Simulation summary

r2SCAN predicts that Au2Zn2Sn (I4/mmm) has a calculated bandgap of 0.00 eV.

r2SCAN predicts that monoclinic Nb2 Pt1 Ta5 (C2/m) has a heat of formation of -0.19 eV/atom.

r²SCAN+U gives monoclinic F5 Ni1 Zn1 (P21/c) a pressure coefficient of the band gap dE_g/dP of 10.0 meV/GPa, a calculated V(dE_g/dV) of -0.66 eV, a calculated derivative of the smallest direct gap with respect to ln V of -0.46 eV, a d ln μ/d ln V of the magnetic moment μ of 0.49 and a B of 65.7 GPa.

HSE06 gives Tl2RaBr8 (C2/m) a calculated direct band gap of 2.44 eV, a calculated SOC-corrected band gap of 2.34 eV and a calculated direct band gap with SOC of 2.34 eV.

r²SCAN shifted to the HSE06 gap predicts that trigonal Ga3 Ge2 O14 Pb3 Sb1 (P321) has a long-wavelength limit of the optical refractive index n_∞ of 1.99, an optical dielectric constant of 3.95, an index of refraction at 589 nm of 2.04, a long-wavelength birefringence of 0.002, a birefringence value (Δn) at λ = 589 nm of 0.001 and an Abbe number V_d of 29.

r²SCAN+U predicts that trigonal Ca1 F6 Li1 Ni1 (P-31c) has a Néel point of 2.2 K, a magnetic transition temperature from mean-field theory (MFT) of 2.7 K, a paramagnetic Curie temperature θ_p of 0.46 K, a magnon bandwidth of 0.60 meV and a maximum magnon propagation speed of 0.16 km/s.

r2SCAN predicts that orthorhombic Au2 Mg3 Zr1 (Pmc21) has a real part of the relative permittivity at 633 nm of -8.8 and an imaginary part of the dielectric constant at a wavelength of 633 nm of 21.

r²SCAN+rVV10 predicts that monoclinic Pt2 S1 Te3 (C2/m) has a Pt 5d contribution to N(E_F) in states per eV per Pt atom of 0.11, a Te 5s contribution to N(E_F) in states per eV per Te atom of 0.005, a Te 5p contribution to N(E_F) in states per eV per Te atom of 0.24 and a S 3p contribution to N(E_F) in states per eV per S atom of 0.16.

r2SCAN gives orthorhombic Li2 O2 (Immm) an effective mass of holes in the a direction of 1.2 m_0, a b-axis hole effective mass of 2.4 m_0 and a m*_h,∥c of 6.5 m_0.

r²SCAN+rVV10 gives orthorhombic S1 Se2 Y1 (Cmcm) a distance between nearest selenium atoms of 2.71 Å and a NN Y–S separation of 2.80 Å.

r2SCAN predicts that monoclinic Au2 Rh1 Zn6 (C2/m) has an average Bader charge of Rh of -0.73 e, an average Bader charge of Au of -0.67 e and an average Bader charge of Zn of 0.35 e.

r2SCAN predicts that orthorhombic Pr1 Zn3 (Pnma) has an unscreened free-electron (Drude) plasma energy of 3.20 eV, a smallest principal Drude plasma energy ħω_p of 3.06 eV, a lowest bulk plasmon energy of 12.57 eV, a plasmonic quality factor −ε_1/ε_2 at 633 nm of 0.02, a solar absorptance of an opaque sample of 41 % and a VLT (10 nm film) of 22 %.